Computed values

Calculations on ordered KRhSe<sub>0.5</sub>S<sub>1.5</sub> [Cm] with HSE06 yield a mean distance from Rh to its 6 nearest neighbours of 2.430 Å.